- Co3NiSi4 (R3, no. 146), uniaxial strain ∥ [1-100]: +3%, transverse dimensions constant: PBE mean distance to the nearest neighbour 2.340 Å, shortest distance from Si to its first shell of neighbours 2.326 Å, longest distance from Si to its first shell of neighbours 2.837 Å
- BaGa4SrTe8 (C2, no. 5), uniaxial strain ∥ [001]: +1.5%, transverse dimensions constant: PBEsol mean distance to the nearest neighbour 2.763 Å, shortest distance from Ga to its first shell of neighbours 2.645 Å, longest distance from Ga to its first shell of neighbours 2.659 Å
- CdHgS2 (P3m1, no. 156), constrained to the CdHgSe2 lattice: PBEsol mean distance to the nearest neighbour 2.641 Å, mean distance from the S site to its 4 nearest neighbours 2.647 Å
- HgZnS2 (P3m1), +2% biaxial strain in the (11-20) plane, other dimensions held: PBEsol mean distance to the nearest neighbour 2.411 Å, shortest distance from Zn to its first shell of neighbours 2.345 Å, longest distance from Zn to its first shell of neighbours 2.426 Å
- HfO3Sr (Imma, no. 74), uniaxial strain ∥ [100]: +1%, transverse dimensions constant: PBEsol mean distance to the nearest neighbour 2.159 Å, shortest distance from Sr to its first shell of neighbours 2.503 Å, longest distance from Sr to its first shell of neighbours 2.626 Å
- BiF3 (Fm-3m, no. 225), initialized in the P-43m phase: PBEsol (remark: doubtful) mean distance to the nearest neighbour 2.465 Å, shortest distance from Bi to another atom 2.465 Å
- MnP-type PdGe (Pnma), +1.2% shear strain between [100] and [001]: PBE mean distance to the nearest neighbour 2.522 Å, shortest distance from Pd to its first shell of neighbours 2.511 Å, longest distance from Pd to its first shell of neighbours 3.044 Å
- Ge3SnTe4 (Cm, no. 8), -1.5% equibiaxial strain in (001), other strain components zero: r2SCAN mean distance to the nearest neighbour 2.835 Å, shortest distance from Ge to its first shell of neighbours 2.806 Å, longest distance from Ge to its first shell of neighbours 3.281 Å
- cubic perovskite BaNbO3 (Pm-3m, no. 221), shear strain of +3% between the [110] and [001] directions: PBEsol mean distance to the nearest neighbour 2.204 Å, shortest distance from O to its first shell of neighbours 2.041 Å, longest distance from O to its first shell of neighbours 2.041 Å
- InN8ScY6 (C2/m, no. 12), shear strain of +5.4% between the [001] and [010] directions: PBE mean distance to the nearest neighbour 2.360 Å, shortest distance from N to its first shell of neighbours 2.289 Å, longest distance from N to its first shell of neighbours 2.491 Å
- RbNiCl3 (P63/mmc), -3% biaxial strain in the (0001) plane, other dimensions held: PBEsol mean distance to the nearest neighbour 2.552 Å, shortest distance from Ni to its first shell of neighbours 2.356 Å, longest distance from Ni to its first shell of neighbours 2.356 Å
- Al3C3Ti (P63/mmc, no. 194), +2% equibiaxial strain in (0001), other strain components zero: PBE mean distance to the nearest neighbour 2.068 Å, shortest distance from Al to its first shell of neighbours 1.949 Å, longest distance from Al to its first shell of neighbours 2.065 Å